According to r²SCAN+rVV10 with HSE06 band edges, a missing Cs atom (v_{Cs}) in CsLiHgS2 (space group Cmme, orthorhombic) (remark: further charges may be stable) has a spectral width of the emission at T = 300 K (e⁻ capture, initial q = 0) of 0.54 eV.

At the HSE06 level, a Nb-on-Hf substitution (Nb_{Hf}) in HfZr3O8 (space group P1, triclinic) shows a spectral width of the emission at T = 300 K (h⁺ capture, initial q = 0) of 0.66 eV.

According to r²SCAN+rVV10 with HSE06 band edges, a Ti-on-Zn substitution (Ti_{Zn}) in cubic ZnTe has a spectral width of the emission at T = 300 K (e⁻ capture, initial q = +1) of 0.21 eV.

According to r²SCAN with HSE06 band edges, a Tb-on-Li substitution (Tb_{Li}) in Li4WO5 (space group P-1, triclinic) (site 2i at 0.07 0.19 0.7) (remark: further charges may be stable) has a spectral width of the emission at T = 300 K (h⁺ capture, initial q = +1) of 0.73 eV.